Simulation summary

1. orthorhombic Hf3Nb3Ru10B4 in Amm2: DFT (r2SCAN) atomic volume 13.6 Å3/atom
2. MgPd5Si2 in Immm: DFT (r2SCAN) atomic volume 15.7 Å3/atom
3. monoclinic K2RuCl2F4 in C2/m: DFT (r2SCAN) atomic volume 21.8 Å3/atom
4. ScPtSi in P-6m2: DFT (r2SCAN) atomic volume 16.6 Å3/atom